{"compound": "tin(IV) oxide(0001) surface", "space_group": "P3_221, #154", "system": "12.5 Å film", "method": "HSE06@PBE", "electron affinity [eV]": 5.4, "experimental value": "SnO2 (P42/mnm): electron affinity 4.8 eV"}
{"compound": "w-BN", "space_group": "P63mc", "system": "neutral B vacancy, under +2.4% of biaxial strain in the (0001) plane, 48-atom cell, B-rich", "method": "LDA", "remark": "doubtful: it includes the strain energy of another functional's geometry", "defect formation energy [eV]": 8.5}
{"compound": "Co3Rh2Ru", "space_group": "P3m1, #156", "system": "Ni substituting for Co (NiCo) (next to 9 Co and 3 Ru), 16.7% Ni", "method": "LDA", "density of states within about 0.4 eV of the Fermi level [states/eV per atom]": 1.556, "spin polarisation near the Fermi level [%]": -6.93, "net spin moment of the cell [μB]": 5.332, "largest spin moment on one atom [μB]": 1.785}
{"compound": "AlGaIn3Sb5", "space_group": "R3m, #160", "system": "Hf substituting for In (HfIn) (site 2 of 3), 1 in 12", "method": "LDA", "remark": "doubtful: it includes the strain energy of another functional's geometry", "substitution energy [eV]": 1.2}
{"compound": "W2Nb2Te3Se5", "system": "two-dimensional crystal", "method": "GGA-PBE", "remark": "doubtful", "work function [eV]": 5.1}
{"compound": "ordered In0.5Ga0.5Se", "space_group": "R3m, #160", "system": "two-dimensional crystal, 1 layer", "method": "PBE+D3(BJ)", "remark": "doubtful", "ionization potential [eV]": 6.1}
{"compound": "PdMnTe2(11-20) surface", "space_group": "P-3m1, #164", "system": "4.1 Å film", "method": "MACE-MPA-0 (machine-learned potential)", "surface energy [J/m²]": 0.2}
{"compound": "Al2In2As2SbP", "space_group": "Pm, #6", "method": "GGA-PBE", "bulk modulus [GPa]": 56}